Simulation summary

## trigonal InGaNSb (space group P3m1, no. 156), (11$\bar{2}$0)-oriented surface, 3.9 Å thick film
MACE-MPA-0 (machine-learned potential) results
surface energy per unit area: 0.25 J m-2

## rhombohedral Sc$_{2}$AlGaO$_{6}$ (space group R3, no. 146)
PBEsol results
unit-cell parameter a: 5.123 Å
c lattice constant: 13.47 Å

## CdSe, thin (10$\bar{1}$0)-oriented layer, around 15 angstroms thick, outermost selenium swapped out for sulfur
PBE+D3(BJ) results
VBM depth below vacuum: 5.85 eV

## rhombohedral In$_{5}$PAs$_{2}$Sb$_{2}$ (space group R3m, no. 160)
PET-MAD-S 1.6 (machine-learned potential) results
G$_{H}$: 23.37 GPa
polycrystalline Young's modulus (Hill): 60.82 GPa
C11: 86.05 GPa
C12: 34.68 GPa
C13: 30.52 GPa
C33: 96.02 GPa

## trigonal VSe$_{2}$ (space group P$\bar{3}$m1, no. 164), two-dimensional crystal, N = 2 layers
r²SCAN results
remark: not the ground state
average DOS within approximately ±0.2 eV of the Fermi level: 0.424 states/eV per atom
spin polarisation near the Fermi level: 40.98 %
largest atomic spin magnetic moment: 1.089 μ_B

## tetragonal TiNiCuZn (space group P4mm, no. 99)
PET-OMat-S (machine-learned potential) results
bulk modulus B$_{0}$: 126 GPa

## trigonal Mg$_{3}$ZnO$_{4}$ (space group P3m1, no. 156), (11$\bar{2}$0)-oriented surface, 4.8 Å thick film
LDA results
mean nearest-neighbour distance: 1.888 Å
vertical distance between the film's topmost and bottommost nuclei: 3.213 Å
smallest interatomic separation: 1.844 Å

## Al2S3 (space group R-3c)
PBEsol results
unit-cell parameter a: 6.024 Å
c lattice constant: 16.30 Å